| crystal | symmetry | case | functional | result | expt. |
|---|---|---|---|---|---|
| calcium nitride | P-3m1 | (10-10)-plane biaxial strain: -1.2% | AM05 | calculated band gap 1.80 eV | unstrained Ca3N2 (α, anti-bixbyite, Ia-3): band gap = 1.55 eV |
| Nb2Ti | Cmcm | - | SCAN+rVV10 | volume 17.4 Å³ per atom | - |